Calculated properties

formula  symmetry  case  functional  distance between S and its 3 nearest Si neighbours [Å]  stretching force constant between sulfur and each of its 3 nearest silicon atoms [eV/Å²]  S–Si distance (4th nearest Si atom) [Å]  S–Si stretching force constant for the 4th nearest Si atom [eV/Å²]
4H-SiC  P6₃mc, No. 186  substitutional S on the C site, 4H polytype, +2 charge state at the carbon h site  r2SCAN  2.18  8.3  2.20  7.7